Calculated properties

At the ωB97M-V/SMD//B3LYP-D4 with no outer waters level, aqueous [SbCl4(H2O)]⁻ (distorted square pyramidal, singlet) shows a WBI_min(Sb–Cl) of 0.47, a largest Sb–Cl Wiberg bond order of 0.75 and a Sb–OH2 Wiberg bond index of 0.12.
At the ωB97M-V/SMD//B3LYP-D4 with no outer waters level, [SbCl2(OH)4]− in water (octahedral, S = 0) shows a WBI_min(Sb–Cl) of 0.55, a largest Sb–Cl Wiberg bond order of 0.58, a smallest Wiberg bond order among the Sb–OH bonds of 0.58 and a highest Wiberg bond index (WBI) between Sb and a hydroxide ligand of 0.60.